DFT results

Ba2Bi2O5 (P21/c), at 1.5 GPa by N12 => mean electron effective mass 0.60 m_e
rhombohedral Cs$_{3}$Rb$_{2}$CuBiSb (R3m) by revTPSS => mean electron effective mass 0.18 m_e
monoclinic C$_{4}$H$_{4}$N$_{8}$ (P2$_{1}$/c) by TASK => mean electron effective mass 1.80 m_e
CsSr2BiO5 (Immm), on the lattice of RbSr2BiO5 by DFT-PBEsol => mean electron effective mass 0.54 m_e
PbMg2Zn2SeTe4 (Cm) by DFT (LDA) => mean electron effective mass 0.21 m_e
pyrochlore Bi$_{2}$Sn$_{2}$O$_{7}$, under biaxial strain of -2% in the (110) plane by HLE16 (remark: doubtful) => mean electron effective mass 1.91 m_e
orthorhombic Li$_{2}$UO$_{4}$ (Cmmm) by r2SCAN+D3(BJ) (remark: doubtful) => mean electron effective mass 8.46 m_e
trigonal Pb$_{5}$CdSeTe$_{5}$ (P3m1) by LAK => mean electron effective mass 0.16 m_e
trigonal ScGe$_{2}$SbTe$_{5}$ (P3m1), P = 1 GPa by r2SCAN+rVV10 => mean electron effective mass 0.21 m_e
β-Li$_{3}$TaO$_{4}$, -1% uniaxial deformation along [001] by DFT-PBEsol => mean electron effective mass 1.46 m_e
rhombohedral RbSbSeTe (R3m), at the lattice parameters of KSbSeTe by DFT-HSE06 => mean electron effective mass 0.17 m_e
monoclinic Mg$_{2}$TaN$_{3}$ (C2/c), +0.75% uniaxial deformation along [010] by DFT (LDA) => mean electron effective mass 0.58 m_e
monoclinic InFeI$_{3}$ (C2/m) by r2SCAN+rVV10 (remark: doubtful) => mean electron effective mass 4.20 m_e
orthorhombic CuAgSb$_{2}$S$_{4}$ (Pmn2$_{1}$) by DFT-r2SCAN => mean electron effective mass 0.37 m_e
CsLiTeBr4Cl2 (C2), at 2 GPa by TASK => mean electron effective mass 1.53 m_e
monoclinic AuP$_{3}$O$_{8}$ (C2/m) by DFT (LDA) => mean electron effective mass 0.65 m_e
rhombohedral Pb$_{2}$Cd$_{2}$S$_{3}$Se (R3m), at the lattice parameters of Pb$_{2}$Zn$_{2}$S$_{3}$Se by DFT-r2SCAN (remark: doubtful) => mean electron effective mass 0.26 m_e
triclinic LiYI$_{4}$ (P$\bar{1}$) by r2SCAN+D3(BJ) => mean electron effective mass 1.13 m_e
Ni2In-type BaF$_{2}$, P = 16 GPa by DFT-PBEsol => mean electron effective mass 0.52 m_e
triclinic Na$_{8}$Mo$_{2}$N$_{4}$SO$_{3}$ (P1) by DFT-PBEsol => mean electron effective mass 0.89 m_e
rhombohedral SrNiF$_{6}$ (R$\bar{3}$) by DFT-r2SCAN (remark: doubtful) => mean electron effective mass 3.86 m_e
trirutile MgTa$_{2}$O$_{6}$, -3% uniaxial deformation along [110] by DFT-r2SCAN => mean electron effective mass 1.42 m_e
orthorhombic YTaN$_{2}$O (Fmmm) by DFT-PBEsol (remark: doubtful) => mean electron effective mass 0.40 m_e
triclinic C$_{23}$H$_{12}$F$_{3}$NO$_{6}$Se$_{4}$ (P$\bar{1}$) by rVV10 (remark: doubtful) => mean electron effective mass 5.51 m_e